Simulation summary

[DFT (LDA)] GaAl2BN4 (Pm), neutral Ga vacancy, 32-atom cell, from the pure elements (remark: doubtful: it includes the strain energy of another functional's geometry): ΔEf = 6.93 eV
[DFT (LDA)] In₂SeS (P6̄m2), neutral selenium self-interstitial, biaxially strained by +0.8% in the (0001) plane, supercell of 32 atoms, pure-element chemical potentials (remark: doubtful: it includes the strain energy of another functional's geometry): ΔEf = 1.34 eV
[DFT (LDA)] Mg₃CuO₄ (Pm3̄m), neutral oxygen vacancy (next to 6 Mg), vs. pure elements, 32 atoms/cell: ΔEf = 7.11 eV
[SevenNet-l3i5 (machine-learned potential)] VSiC₂ (P3m1), neutral vanadium vacancy (site 1 of 2), vs. pure elements, 32 atoms/cell: ΔEf = 3.88 eV
[DFT-PBEsol] GaAl₂As₃ (P3m1), neutral gallium vacancy, +1% biaxial strain in the (0001) plane (cubic {111}), 54-atom supercell, referenced to the pure elements (remark: doubtful): ΔEf = 3.57 eV
[DFT-r2SCAN] Ge₄SSe₃, neutral germanium vacancy (next to 2 S and 3 Se) in a sheet, vs. pure elements, 32 atoms/cell (remark: doubtful: it includes the strain energy of another functional's geometry): ΔEf = 0.65 eV
[DFT-PBEsol] SrCaF₄ (P4/mmm), neutral strontium vacancy, vs. pure elements, 48 atoms/cell: ΔEf = 13.81 eV
[DFT (LDA)] NbWTe₄ (P6̄m2), neutral tellurium vacancy (next to 3 W), vs. pure elements, 24 atoms/cell (remark: doubtful: it includes the strain energy of another functional's geometry): ΔEf = 3.58 eV
[LAK] IrMoO₅ (Amm2), neutral iridium vacancy, +1.2% biaxial epitaxial strain on (001) (ordered-phase indexing), 28-atom simulation cell, elemental phases as reference (remark: doubtful: it includes the strain energy of another functional's geometry): ΔEf = 2.78 eV
[MACE-MPA-0 (machine-learned potential)] Li₂NbBiO₆ (R3), neutral lithium vacancy (site 2 of 2), vs. pure elements, 40 atoms/cell: ΔEf = 4.46 eV
[optB88-vdW] LuTlSe₂ (R3̄m), neutral oxygen in an interstitial position, vs. pure elements, 28 atoms/cell (remark: doubtful: it includes the strain energy of another functional's geometry): ΔEf = -1.06 eV
[PET-OMAD-S+D3(BJ) (machine-learned potential)] Cu₂InGaS₄ (I4̄), neutral gallium-on-indium antisite defect, vs. pure elements, 32 atoms/cell: ΔEf = -0.40 eV
[SevenNet-l3i5 (machine-learned potential)] Ga₂AlN₂P (Cm), neutral phosphorus self-interstitial, vs. pure elements, 24 atoms/cell: ΔEf = 2.15 eV
[PBEsol+D3(BJ)] Ge₃Si₃N₈ (Pm), neutral silicon vacancy (site 2 of 3), vs. pure elements, 28 atoms/cell (remark: doubtful: it includes the strain energy of another functional's geometry): ΔEf = 11.79 eV
[DFT-PBE] ZrSnS₄ (Imma), neutral sulfur vacancy (next to 1 Sn and 2 Zr), vs. pure elements, 24 atoms/cell (remark: doubtful: it includes the strain energy of another functional's geometry): ΔEf = 1.49 eV
[DFT (LDA)] ScGe₂SbTe₅ (P3m1), neutral antimony-on-scandium antisite defect, vs. pure elements, 36 atoms/cell: ΔEf = 2.93 eV
[SevenNet-l3i5 (machine-learned potential)] SiO₂ (P2₁), neutral oxygen vacancy (site 4 of 4), 36-atom supercell, O-rich conditions: ΔEf = 5.20 eV
[PW91] Ga₄P₃As (P4̄m2), neutral gallium-on-phosphorus antisite defect (site 2 of 2), vs. pure elements, 32 atoms/cell (remark: doubtful: it includes the strain energy of another functional's geometry): ΔEf = 2.26 eV
[PET-OMat-S (machine-learned potential)] tetragonal WSi2 (I4/mmm), neutral Si vacancy, under -3.6% of biaxial strain in the (001) plane, 27-atom cell, W-rich: ΔEf = 0.94 eV
[MACE-MPA-0+D3(BJ) (machine-learned potential)] ZnSnO₃ (R32), neutral zinc vacancy, vs. pure elements, 40 atoms/cell: ΔEf = 4.71 eV
[DFT-PBEsol] PtPd₃Ni₂Si₃ (Amm2), neutral silicon-on-nickel antisite defect, vs. pure elements, 36 atoms/cell: ΔEf = 2.37 eV
[DFT-PBE] Zr4GaAlC2 (P-6m2), neutral Zr vacancy (site 2 of 2), 32-atom cell, from the pure elements: ΔEf = 5.53 eV
[r2SCAN+D3(BJ)] Hf₆Al₂CN (C2/m), neutral aluminum-on-hafnium antisite defect (next to 1 C and 1 N), vs. pure elements, 30 atoms/cell (remark: doubtful: it includes the strain energy of another functional's geometry): ΔEf = 1.80 eV
[PET-OMat-S (machine-learned potential)] thenardite (Na2SO4) (Fddd), neutral Na interstitial, 42-atom cell, from the pure elements: ΔEf = 0.12 eV